Simulation summary

PBEsol gives a neutral La interstitial in La2YPt2 [P4/mbm] (30-atom cell, from the pure elements) a formation energy of 2.89 eV.

r2SCAN+SOC predicts that gold on the aluminum site in Cr3Si-type AlNb3 (1 out of 8) has a density of states within about 0.4 eV of the Fermi energy of 1.125 states/eV per atom.

PBEsol predicts that a neutral oxygen-site vacancy in Cu6CaO8 [Fm-3m, no. 225] (30 atoms per supercell, pure elements as reference) has a formation energy of 2.06 eV.

rMS-RPBEl predicts that V3Te4Se2 [Cm, no. 8] (remark: doubtful: it includes the strain energy of another functional's geometry) has a ΔH_mix relative to VTe2 (C2/m) and VSe2 (C2/m) of 3.650 meV/atom.

rVV10 predicts that CrSb3S8 [R-3m, no. 166] has a B0 of 37 GPa.

revTPSS predicts that PtCoNi6 [Pmm2] has a density of states within about 0.4 eV of the Fermi energy of 1.413 states/eV per atom, a spin polarization ratio near the Fermi energy of -70.04 % and a maximum spin magnetic moment on a single atom of 1.914 Bohr magnetons.

MACE-MPA-0 (machine-learned potential) gives CoPd [R-3m] an atomic volume of 13.4 Å³/atom.

BEEF-vdW gives chromium on the silicon site in beta-Si3N4 [P63/m, no. 176] (1 out of 12) a net spin magnetic moment per cell of 2 Bohr magnetons and a maximum spin magnetic moment on a single atom of 1.823 Bohr magnetons.

PET-OMAD-S (machine-learned potential) predicts that Se substituting for As in InAl3AsSb3 [P1] (1 in 4) has a substitution energy E_sub of -0.25 eV.

PET-OMat-S (machine-learned potential) gives Sn3AsTe2 [C2/m] a B0 of 44 GPa.

PBEsol predicts that Tl2CaBr4 [P-1, no. 2] has a lattice parameter a of 4.208 Å, a cell parameter along the b axis of 7.294 Å and a c lattice constant of 8.606 Å.

PBEsol gives a (010) slab of Sn4Ni2Ca3 [C2/m, no. 12] (6.8 Å thick film) a calculated band gap of 0.00 eV.